Computed values

Formula, Symmetry, Case, Theory, d_min(Sn–Sn) [Å], Closest Sn···W contact [Å], d_min(W–W) [Å]
tungsten, Im-3m, "randomly distributed Sn_W substitutional defects, 3.0 for every 100 atomic sites of the perfect crystal", PBEsol, 2.87, 2.73, 2.61